First-principles data

* Zr<sub>6</sub>CN<sub>3</sub> in No. 146, +2.25% axial strain in the [0001] direction: PBE lattice parameter along the a axis 5.650 angstrom, cell parameter along the c axis 16.19 angstrom, density 6.694 g/cm^3, average nearest-neighbour interatomic distance 2.287 angstrom, shortest Zr–neighbor distance in the first coordination shell 2.281 angstrom, largest Zr–ligand distance in the first coordination shell 2.334 angstrom
* Ta7Ni6C8 in P6/m: PBE lattice parameter along the a axis 9.615 angstrom, cell parameter along the c axis 2.997 angstrom
* Pt2IrNiSi4 in Pm: PBE lattice parameter along the a axis 5.456 angstrom, lattice constant b 3.520 angstrom, cell parameter along the c axis 5.999 angstrom, density 10.86 g/cm^3, average nearest-neighbour interatomic distance 2.396 angstrom, angle between the a and c axes of the conventional cell 90.08 deg
* HfTa<sub>3</sub>Si<sub>4</sub> in No. 47: PBEsol lattice parameter along the a axis 3.598 angstrom, lattice constant b 4.652 angstrom, cell parameter along the c axis 7.534 angstrom, density 10.98 g/cm^3, average nearest-neighbour interatomic distance 2.596 angstrom, shortest Hf–neighbor distance in the first coordination shell 2.629 angstrom